DFT results

Ca3Rh4Sn2 in C2/m
functional: DFT-r2SCAN
average QTAIM atomic volume of Ca: 14.5 Å^3
average QTAIM atomic volume of Rh: 25.8 Å^3
average QTAIM atomic volume of Sn: 25.3 Å^3

Hf2Ni3Zn in P4mm
functional: DFT-r2SCAN
Im ε_inter at ħω = 3 eV: 20
Im ε_inter at ħω = 5 eV: 9.5

Ga2Nb2Y in I4/mmm
functional: DFT-r2SCAN
PDOS(E_F) of yttrium 4d orbitals per eV per atom of Y: 0.60
PDOS(E_F) of niobium 4d orbitals per eV per atom of Nb: 1.63
PDOS(E_F) of gallium 4s orbitals per eV per atom of Ga: 0.056
PDOS(E_F) of gallium 4p orbitals per eV per atom of Ga: 0.41

CuNd2RbS3Se in Cmcm
functional: r2SCAN+rVV10
electron effective mass m_n* (density of states): 0.95 m_e
conduction-band effective DOS at 300 K: 2.3e+19 cm^-3
energy separation between the two lowest conduction bands: 0.00 eV
hole effective mass m_p*: 0.88 m_e
hole DOS mass m_dh: 1.2 m_e
effective density of states at the valence band edge at 300 K: 3.3e+19 cm^-3

La2CoIrO6 in P21/c
functional: r2SCAN+U
occupation n_5d per La atom: 1.1
occupied La 5d band center relative to the valence band maximum: -4.23 eV
occupation n_4f per La atom: 0.2
occupied La 4f band center relative to the valence band maximum: -3.03 eV
occupation n_3d per Co atom: 7.1
occupied Co 3d band center relative to the valence band maximum: -3.55 eV

Co5Mo in P-62m
functional: DFT-r2SCAN
average QTAIM atomic volume of Mo: 13.1 Å^3
average QTAIM atomic volume of Co: 11.0 Å^3

RhSc3Te2Zr3 in P-62m
functional: DFT-r2SCAN
Zr quadrupolar coupling constant C_Q (absolute value): 24.6 MHz
highest-frequency Zr NQR line: 7.15 MHz
EFG tensor eigenvalue V_zz for Rh: 17.5 ×10²¹ V/m²
asymmetry parameter of the electric field gradient at Rh: 0.00
EFG tensor eigenvalue V_zz for Te: -10.4 ×10²¹ V/m²
asymmetry parameter of the electric field gradient at Te: 0.00

AuTaTi in P4/nmm
functional: DFT-r2SCAN
real part ε_1 of the complex permittivity for 633 nm light: 8.2
imaginary part of the dielectric constant at a wavelength of 633 nm: 28